Computed values

Within MACE-MPA-0 (machine-learned potential), HfAl2Mn3 (P4/mmm, tetragonal) (remark: without LO-TO splitting) is found to have a maximum zone-center phonon frequency (no LO-TO splitting) of 254 cm-1.

Within PET-OMat-S (machine-learned potential), AuInS2 (P-4m2, tetragonal) (remark: without LO-TO splitting) is found to have a maximum zone-center phonon frequency (no LO-TO splitting) of 271 cm-1.

ordered Ge0.125Si0.875 (Cm, monoclinic) (-2.4% equibiaxial strain in (001)) was studied in LDA, where its V/N equals 19.2 A^3/atom.

V3CN2 (Immm, orthorhombic) was studied in PBEsol (remark: doubtful), where its unscreened plasma energy averaged over polarisation directions equals 6.151 eV and its orientationally averaged ρλ figure of merit equals 5.823 10⁻¹⁶ Ω m².

Within B3PW91, Zr3P2O3 (Cmcm, orthorhombic) is found to have a calculated band-gap energy of 1.41 eV.

TiTaNbRh (F-43m, cubic) (with the lattice vectors of TiTaMoRh) was studied in MVS, where its calculated band-gap energy equals 0.00 eV.

ScNi2Si2 (I4/mmm, tetragonal) was studied in HISS (remark: without LO-TO splitting), where its maximum zone-center phonon frequency (no LO-TO splitting) equals 461 cm-1.

Within PET-OMAD-S (machine-learned potential), Al3P2As (Pmn21, orthorhombic) is found to have a min. optical phonon freq. at Γ (imag. as negative) of 74.63 cm-1, a lattice thermal conductivity (κxx + κyy + κzz)/3 at 300 K of 31.13 W/m-K and an isotopically pure lattice thermal conductivity κ_pure at 300 K, averaged over x, y and z of 31.13 W/m-K.

Ba2MgN6C6O6 (R-3, rhombohedral) was studied in MACE-MPA-0 (machine-learned potential) (remark: without LO-TO splitting), where its maximum zone-center phonon frequency (no LO-TO splitting) equals 1504 cm-1.

Ti2VMoN2 (Imm2, orthorhombic) (-1% [001] uniaxial strain) was studied in MACE-MPA-0 (machine-learned potential) (remark: without LO-TO splitting), where its maximum zone-center phonon frequency (no LO-TO splitting) equals 582 cm-1.

AlInGa2As3Sb (Amm2, orthorhombic) was studied in r²SCAN, where its V/N equals 25.7 A^3/atom.

L12-ordered Ni3Co was studied in rVV10, where its E_f equals 0.01 eV/atom.